DFT results

crystal & symmetry & system & theory & lowest optical phonon at the zone centre (negative if imaginary) [cm⁻¹] \\
\hline
ordered AlTe₀.₅Se₀.₂₅S₀.₂₅ & P3m1 & at 2 GPa & PBE+D3(BJ) & 31.71 \\
WMo₂ & P3̄m1 & +1% (0001) biaxial strain & optB88-vdW & 164.6 \\
wurtzite CdS & - & sheared by +4.5% between the [0001] and [11̄00] axes & GGA-PBEsol & 41.81 \\
Nb3AlC2N2 & Cm & - & PET-OMat-S (machine-learned potential) & 127.7 \\
NbWCP & Pmma & - & PET-MAD-S 1.6 (machine-learned potential) & 117.2 \\
Ni₄CuSn₅ & P4/m & - & SevenNet-0 (machine-learned potential) & -66.88 \\
InAlAsBi & P3m1 & in the InAlAsSb lattice & MACE-MPA-0 (machine-learned potential) & 33.33 \\
C & - & sheet, +0.8% biaxial strain in its plane & AM05 & 817.8 \\